Computed values

compound	symmetry	case	functional	remark	result
reactant complex of the gas-phase ligand exchange MoCp2Cl2 + BH3 → MoHCp2Cl + BH2Cl	-	total electron spin 0	PBE0-D3(BJ)//ωB97X-D3(BJ)	not checked against measurements	enthalpy at 298 K relative to the separated reactants -87.9 kJ/mol
pristine Mo(110)	-	band of the symmetric C-H stretch of CH3 bonded to O (one mode per cell) at the reacting site before the step OMe* + H* → MeOH (earlier: MeOH dissociates at a bond to H), lateral cell size 1.1 nm²	rev-vdW-DF2	-	mean length of the stretching bonds 1.102 Å
HfB2	P6/mmm, hexagonal	Ag diffusion via vacancies, Hf sublattice, paired with V_Hf, rich limits at the elemental references or the onset of spontaneous vacancy formation, other compounds not considered	RPBE on r2SCAN geometries	the same calculation in r2SCAN missed its lab check; may not be converged with the cell's size; diffusion in real samples may be far faster	activation energy of diffusion with equilibrium vacancies (Hf-rich) 9.24 eV; activation energy of diffusion with equilibrium vacancies (B-rich) 6.30 eV
gaseous Co(CO)2(NO)(PMe3)	-	name: dicarbonyl(nitrosyl)(trimethylphosphine)cobalt	G0W0@ωB97X-D3(BJ)//ωB97X-D3(BJ)	not checked against measurements; spin-contaminated	binding energy of occupied level 7 (counted from the highest, with levels of like energy grouped) 9.1 eV; binding energy of occupied level 8 (counted from the highest, with levels of like energy grouped) 10.3 eV; binding energy of occupied level 9 (counted from the highest, with levels of like energy grouped) 10.9 eV; binding energy of occupied level 10 (counted from the highest, with levels of like energy grouped) 12.5 eV; binding energy of occupied level 11 (counted from the highest, with levels of like energy grouped) 14.3 eV; binding energy of occupied level 12 (counted from the highest, with levels of like energy grouped) 14.4 eV
an extra Au atom in fluorosilicate glass (SiOF) with 7% F	-	charge +2, mean over cells' lowest sites	r2SCAN	the glass is a bond-switching model	Bader charge of Au 1.02 e; net spin moment 1 μB
gas-phase metathesis reaction Sb(N(CH3)2)3 + BH3 ⟶ SbH(N(CH3)2)2 + BH2N(CH3)2	-	-	r2SCAN-D4//ωB97X-D3(BJ)	not checked against measurements	activation enthalpy at 298 K (from separated reactants, singlet path) -115.9 kJ/mol
3C-SiC	-	B at the C position complexed with B at the Si position, 3C polytype, charge +1, spin 1/2, about Cs symmetry, nucleus: C with 4 Si at 1.88 to 1.90 Å, 3.09 Å from the atom with the most spin, mean of 2 alike	PBEsol on HSE06 geometries	probably depends on the cell's size	isotropic ¹³C hyperfine coupling a 5.50 MHz; axial ¹³C hyperfine coupling b (A∥ = a + 2b) 6.08 MHz; net spin on the atom (in its Voronoi cell) 0.057 electrons
reconstructed SiO2 (α-cristobalite) (101) with NH2, after adsorbing 4.9 HCl per nm²	-	lateral cell area of 1.63 nm²	r2SCAN+rVV10	the surface is metastable, as it has a lower form	mean Bader charge (added H bonded to 1 N) 0.51 e; mean H-N bond length (added H bonded to 1 N) 1.060 Å
amorphous indium gallium oxide with an atomic In:Ga ratio of 1:2	-	Ga atom (bonded to 4 O; 3.70 Å from the defect) at an O vacancy with one H 4.3 Å away (charge +1; as H on metal; the missing O was bonded to 1 In and 2 Ga; the metals nearest to the vacant site are Ga at 1.9 Å, In at 2.0 Å, Ga at 2.3 Å, In at 2.9 Å and Ga at 3.5 Å)	r2SCAN	such values missed their lab check; a learned potential made the glass	quadrupole coupling C_Q of ⁷¹Ga -14.3 MHz; field-gradient asymmetry η 0.83
interstitial O near the interface of amorphous HfO2 on amorphous In2O3	-	3.4 Å into the amorphous HfO2 from interface 2, bonded to 3 Hf + 1 O at charge 0, bonded to 3 Hf at charge -2	HSE06	one site in one model; a metastable level; its depth differs with its charge; this method missed its lab check; includes rebonding	vertical level above valence band of amorphous In2O3 (charge -2 to -1) 0.64 eV; relaxation energy after the vertical transition (charge -2 to -1) 1.33 eV; mass-weighted displacement ΔQ between the charge states (-1/-2) 10.9 amu^½ Å
NH3 on Ir(111) at an initial Cp coverage of 1.2 nm⁻²	-	simulation cell of 1.61 nm² in the surface plane	rev-vdW-DF2	this method missed its lab check on clean surfaces	adsorption energy (negative if bound) -1.04 eV
OsSi	Pm-3m, cubic	freestanding 0.21 nm (110) film, 1 atom thick, at 300 K, current in the [1-10] direction	RPBE on rescaled r2SCAN geometries	not checked against measurements	ballistic conductance per width 4.02 G₀/nm; ballistic conductance per cross-sectional area 1.48 ×10¹⁵ S/m²; ratio to the bulk's ballistic conductance per area 3.09; ratio to the bulk's conductivity (at the same constant relaxation time) 2.80; share of the ballistic conductance in the majority spin channel 44 %
F at the Σ3 (112)[1-10] symmetric tilt grain boundary in fcc Al	-	substituting for Al 0.9 Å from the boundary plane, one solute atom per 0.78 nm²	r2SCAN	this method missed its lab check; the solute relaxes over 1 Å off that site	segregation energy from its most stable form, off the lattice sites beside an empty Al site, in bulk Al (negative if bound) -0.53 eV
gas-phase dissociative electron attachment e⁻ + Ga(OH)(Me-amd)2 → Ga(Me-amd)2⁻ (rearranged) + OH	-	Me-amd: N,N'-dimethylacetamidinato	r2SCAN-D4//ωB97X-D3(BJ)	not checked against measurements	thermochemical threshold energy at 0 K 3.21 eV
cubic ZnS	-	Si at the S position	HSE06	-	distance from the Si atom to its nearest neighbour, Zn (charge 0) 2.34 Å; displacement of the Si atom from the lattice site (charge 0) 0.08 Å; distance from the Si atom to its nearest neighbour, Zn (charge -1) 2.29 Å; displacement of the Si atom from the lattice site (charge -1) 0.09 Å
rutile SnO2(110), hydroxylated with 4.7 terminal OH/nm² and 4.7 bridging OH/nm²	-	reaction O-H* + WF6 → O-WF5* + HF (first ligand exchange), 1.29 nm² slab cell	rev-vdW-DF2//r2SCAN+rVV10	r2SCAN+rVV10 missed its lab check on barriers; sensitive to the slab's thickness	activation barrier (from an intermediate) 0.68 eV; transition-state energy (relative to the separated reactants) -0.12 eV; reverse barrier (from an intermediate) 0.70 eV; overall barrier (largest rise from any state to a later one, desorption included) 0.92 eV
diamond cubic Si	Fd-3m, cubic	Pt on a lattice site complexed with Sb on a lattice site, net spin moment: 0 μB for charge +1, 1 μB for charge 0	HSE06	such values missed their lab check	emission width at 0 K (electron capture at charge +1) 0.11 eV; emission width at 0 K (hole capture at charge 0) 0.11 eV
W4 cluster adsorbed on clean IrO2(110)	-	prior to any reaction with the substrate	r2SCAN+rVV10	this method missed its lab check; may include a change of the surface itself; a larger cell may hold a lower, longer shape; rests on an intact structure that is metastable against reacting with the surface; the thin slab distorts	energy of the heaped or upright form less the flat-lying form 0.00 eV
monoclinic Ga2O3	-	Si at the Ga position complexed with Ti at the Ga position, charge +1, spin 1/2, on the Ga site with 4 O at a mean 1.84 Å and the Ga site with 6 O at a mean 2.00 Å, about Cs symmetry, nucleus: O with 1 Si at 1.65 Å and 1 Ti at 2.08 Å, 2.08 Å from the atom with the most spin	r2SCAN on HSE06 geometries	-	quadrupole coupling eQVzz/h of ¹⁷O -3.48 MHz; net spin on the atom (in its Voronoi cell) -0.002 electrons
RhCl(PF3)2* dissociation into RhCl(PF3)* and PF3* on Al-precovered Rh(111) (11.4 Al/nm²)	-	simulation cell of 1.57 nm² in the surface plane	optB88-vdW//rev-vdW-DF2	the same calculation in rev-vdW-DF2 missed its lab check on clean surfaces' barriers; the surface itself rearranges; counts from the reactant's rearranged layer; the top may be too high, as its layer is in a higher form than the reactant's; the search may have missed a lower arrangement of the layer; the clean surface's value is doubtful	energy of the transition state less that on the clean surface, both relative to the gas -0.23 eV
the aqueous cleavage of the Mo-O bond of MoO2(OH)-OMoO2OH (a cluster model of MoO3) by HF	-	3 further explicit waters, etchant at 1 mol/L, a path on which the metal first binds the new group	PBE0-D3(BJ)/SMD//B3LYP-D4	this method missed its lab check; includes the metal's uptake of water; the metal may hold too few waters; forms with a further bridge, which can be much lower, were left out	Gibbs energy of the reactant complex relative to the separated reactants (25 °C) 18.3 kJ/mol; Gibbs energy of the first transition state relative to the separated reactants (Mo-F forms and H transfer, 25 °C) 38.3 kJ/mol; Gibbs energy of the second transition state relative to the separated reactants (Mo-O breaks and H transfer, 25 °C) 23.7 kJ/mol; Gibbs energy of the product complex relative to the separated reactants (25 °C) 14.3 kJ/mol
reaction AlI2* + CuCl* → AlClI2* + Cu* on Al/Cu-terminated θ-CuAl2(101)	-	-	optB88-vdW//rev-vdW-DF2	this method puts whole depositions too far uphill	reaction energy (each species adsorbed separately) -0.28 eV
amorphous Al2O3 capped with amorphous HfO2	-	O atom (bonded to 2 Al at 1.75 to 1.76 Å and 1 Hf at 2.11 Å; 2.4 Å from the defect's centre; 0.9 Å into the amorphous Al2O3 from the interface) at interstitial H (charge -1; 0.1 Å into the amorphous HfO2 from the interface) in a stack	PBEsol ΔSCF on HSE06 geometries	atoms' shifts narrowly missed their lab check; one small model of the interface; includes a wider rearrangement of the stack	core-level O 1s binding-energy shift (relative to the mean line inside the amorphous Al2O3 without the defect) 0.12 eV; initial-state part of the O 1s shift (relative to the mean line inside the amorphous Al2O3 without the defect) 0.21 eV; final-state (screening) part of the O 1s shift (relative to the mean line inside the amorphous Al2O3 without the defect) -0.09 eV
amorphous indium gallium oxide with an atomic In:Ga ratio of 3:1	-	hydroxyl's H at interstitial H (charge +1)	r2SCAN	such values missed their lab check, which had only other elements; a learned potential made the glass; some sites aren't minima in HSE06; some sites include a lasting rearrangement of the glass	size of the quadrupole coupling C_Q of ²H (mean over 33 sites) 0.238 MHz; size of the quadrupole coupling C_Q of ²H (lowest of 33 sites) 0.141 MHz; size of the quadrupole coupling C_Q of ²H (highest of 33 sites) 0.288 MHz; scatter (1σ) of the size of the quadrupole coupling C_Q of ²H (over 33 sites) 0.039 MHz; size of the quadrupole coupling C_Q of ²H (mean over the 9 sites where its O is bonded to 2 In and 1 Ga) 0.231 MHz; size of the quadrupole coupling C_Q of ²H (mean over the 17 sites where its O is bonded to 3 In) 0.234 MHz
As dangling bond (backed by one As, one Ga and one In) with S in place of the As near the interface of Al2O3 on As-terminated In0.5Ga0.5As(001)	-	in the In0.5Ga0.5As layer, 1.3 Å from its lower arsenic-terminated (001) boundary with Al2O3 (interface 2)	r2SCAN	one site in one model; one charge is only metastable; the same calculation in HSE06 missed its lab check	transition level above valence band of In0.5Ga0.5As (0/-1) 0.52 eV; transition level above valence band of In0.5Ga0.5As (0/-2) 0.46 eV; transition level above valence band of In0.5Ga0.5As (-1/-2) 0.40 eV
RhSi	Pnma, orthorhombic	diffusion of interstitial Pt, c > a > b	RPBE on r2SCAN geometries	not checked against measurements	migration barrier (along [010]) 0.87 eV; migration barrier (in all three dimensions) 2.13 eV; solution energy at the highest saddle (against bulk Pt) 3.34 eV; energy of the true interstitial above the lowest form, where it takes a host atom's site 0.31 eV; migration barrier as a true interstitial, never resting on a host atom's site 1.30 eV
amorphous indium zinc oxide with an atomic In:Zn ratio of 1:5	-	O atom (bonded to 1 In and 3 Zn at 1.95 to 2.16 Å), pristine, quenched model 3	HSE06 on r2SCAN geometries	such values missed their lab check; a learned potential made the glass	quadrupole coupling C_Q of ¹⁷O 1.34 MHz
amorphous gallium zinc oxide with an atomic Ga:Zn ratio of 5:1	-	O atom (of a hydroxyl; neighbours Ga at 1.85 Å (which has 4 O), Zn at 2.12 Å (4 O); H at 0.982 Å; 0.98 Å from the defect) at interstitial H (charge +1; as a hydroxyl; nearest metals Ga at 2.3 Å, Zn at 2.4 Å, Zn at 2.8 Å, Ga at 3.0 Å and Ga at 3.3 Å)	HSE06 on r2SCAN geometries	such values missed their lab check; a learned potential made the glass; the sign means little, as η is near 1	quadrupole coupling C_Q of ¹⁷O 6.66 MHz; field-gradient asymmetry η 0.89
Si2CN4	Aea2	Ni on C's site	HSE06	this charge state isn't settled	distance from the Ni atom to its nearest neighbour, N (charge -1) 1.67 Å; displacement of the Ni atom from the lattice site (charge -1) 0.51 Å; distance from the Ni atom to its nearest neighbour, N (charge -2) 1.67 Å; displacement of the Ni atom from the lattice site (charge -2) 0.61 Å; distance from the Ni atom to its nearest neighbour, N (charge -3) 1.75 Å; displacement of the Ni atom from the lattice site (charge -3) 0.65 Å
sphalerite-type CdTe	-	Sn at the Cd position, each chemical potential set to the energy per atom of the pure element	rev-vdW-DF2 with HSE06 band edges	not checked against measurements	formation energy with Fermi level in mid gap 1.14 eV; most stable charge with Fermi level in mid gap 1 e
layered hexagonal Al0.75Sc0.25N (held flat) where O fills 6.25% of the anion sites and compensating vacancies fill 2.08% of the cation sites	-	+3% biaxial strain relative to the wurtzite phase's (0001) plane, one Al35Sc12N45O3 SQS cell	HSE06 on r2SCAN+rVV10 geometries	not checked against measurements	energy relative to the wurtzite film 111.5 meV per formula unit
one Sc atom on free-standing monolayer 1T-TiS2 with one S vacancy in the upper face	-	where it lands from below	r2SCAN+rVV10	the spin state depends on the k-mesh	Hirshfeld moment of Sc 0.06 μB; net spin moment 4.99 μB